Computed values

La4BiNS2 (Cmcm) by r2SCAN+rVV10 -> mean Bader effective charge Q_B of La 1.62 e, mean Bader effective charge Q_B of Bi -1.69 e, mean Bader effective charge Q_B of N -1.70 e, mean Bader effective charge Q_B of S -1.54 e